When a W3Rh gate on Al2O3 is calculated with DFT (r2SCAN) (remark: a learned potential made the glass), the vacuum work function of the separated metal slab is 4.43 eV and the rigid work of separation is 2.17 J m⁻².